H-decorated V_P near the interface of In0.5Ga0.5As grown pseudomorphically on InP(001), 2.3 Å deep in InP, measured from interface 1 | DFT-r2SCAN (remark: one site in one model; not checked against measurements) | binding energy (positive if bound) relative to interstitial H 7.0 Å into the InP (Fermi level at the VBM of In0.5Ga0.5As) 0.67 eV | binding energy (positive if bound) relative to interstitial H 7.0 Å into the InP (Fermi level at mid-gap of In0.5Ga0.5As) 0.82 eV | binding energy (positive if bound) relative to interstitial H 7.0 Å into the InP (Fermi level at the CBM of In0.5Ga0.5As) 1.00 eV